Simulation summary

amorphous Si3N4 with 4.3 NH2 and 4.3 NH per 100 Å² of surface, Mo(CO)6 adsorbed on a full inhibitor layer of butyltrihydroxysilane (bound by Si(nBu)(OH)3 + NH2* → SiC4H11O3* + NH3; 3.4 per nm²), less one molecule per cell,, supercell area of 1.16 nm² by transition-state theory on optB88-vdW//r2SCAN+rVV10 (remark: not checked against measurements; one patch of a glass that a learned potential made; the reference layer relaxed to a lower form; the slab has a lower form; with estimated vibrations) => Arrhenius E_des for intact molecular desorption at 250 °C 1.00 eV, log10 of the molecular desorption rate constant in s⁻¹ at 150 °C 4.5, log10 of the molecular desorption rate constant in s⁻¹ at 250 °C 6.8, log10 of the molecular desorption rate constant in s⁻¹ at 350 °C 8.4
Mo(321) surface reaction step MoF6(s) + SiH3(s) → MoF5(s) + SiH3F(s), with (s) denoting an adsorbed surface species by harmonic transition-state theory on rev-vdW-DF2 (remark: this method missed its lab check on barriers; only an estimate, as no saddle converged; a reactant or product has no intact minimum) => log10 of the reverse rate coefficient in s⁻¹ per surface site at 300 °C, for unit coverages of the reacting species -4.6